Within r2SCAN+rVV10, AuCu2AgDy4Sr4Te6Se6 (Pm) (remark: 4f moments left out) is found to have a net magnetization of 0.0 μB per atom. Nb2BaO6 (P4mm) was studied in r²SCAN, where its net magnetization equals 0.0 μB per atom. Within r²SCAN, Ti5LiC4O2 (P-3m1) is found to have a net magnetization of 0.0 μB per atom. Within HSE06+D3, BONH2 (P-1) is found to have a net magnetization of 0.0 μB per atom. Within GGA-PBEsol, TcMoN (P4/nmm) is found to have a net magnetization of 0.0 μB per atom. Within rev-vdW-DF2, B9C2N9 (P1) is found to have a net magnetization of 0.0 μB per atom. Within r²SCAN, Li2AuTaTe4 (P-42m) is found to have a net magnetization of 0.0 μB per atom. Sn9Ca2Ba4O24 (C2/m) was studied in r²SCAN, where its net magnetization equals 0.0 μB per atom. Th2Rb7Se9 (P2/m) was studied in r²SCAN, where its net magnetization equals 0.0 μB per atom. Within r2SCAN+U, V3Mg2Pb2AgO12 (I41/acd) is found to have a net magnetization of 0.0 μB per atom. MgSn3Sb3As (Pm-3m) was studied in r²SCAN, where its net magnetization equals 0.0 μB per atom. Within r²SCAN, VTi3B6 (Amm2) is found to have a net magnetization of 0.0 μB per atom. AlMgLiF6 (P321) was studied in r²SCAN, where its net magnetization equals 0.0 μB per atom. SrN2H4 (P21/c) was studied in r2SCAN+rVV10, where its net magnetization equals 0.0 μB per atom. RhMg3Y (P21/m) was studied in r²SCAN, where its net magnetization equals 0.0 μB per atom. RuMgGdB6 (Pmma) was studied in r²SCAN (remark: the magnetic order is undecided), where its net magnetization equals 0.8 μB per atom.